## Cs2Al2Sb2O7 (P-3m1)
HSE06 results
calculated band gap: 4.72 eV

## SrAg3As2 (C2/m)
r²SCAN results
energy of formation: -0.45 eV per atom

## CuRuO4 (Cmmm)
r²SCAN results
density: 6.29 g/cm³
energy above competing phases: 24 meV/atom
cohesive energy: 4.45 eV/atom
states at Fermi level: 0.12 per eV per atom

## gamma-TiAl(101) surface (P4/mmm)
r²SCAN results
surface energy: 1.80 J/m²

## Sc5Bi4Se (R-3m)
r²SCAN results
net moment: 0.00 μB per atom

## Y4Pd3Pb4 (R3), double counting: fixed, kelvin: 600
PBEsol+DMFT at 600 K with a fixed double counting results
magnetic ions' share of the states at the poorer edge of the gap by DMFT, taken as 0 if there is no gap or a wide band sets it: 0.00 %

## K3Ir2H9 (P6_3/mmc)
r²SCAN results
net moment: 0.00 μB per atom

## Ba4Ti3O10 (Fmm2)
r2SCAN+rVV10 results
calculated band gap: 2.61 eV